formula  space group  system  method  remark  substitution energy E_sub [eV]
Co2NiSi6  P-3m1  Ge incorporated on the Si sublattice (GeSi) (next to 4 Co), substitution level 1/24  LDA  doubtful: it includes the strain energy of another functional's geometry  0.73
body-centered cubic K  -  substitutional Sr (SrK), substitution level 1/32  rSCAN  doubtful: it includes the strain energy of another functional's geometry  0.40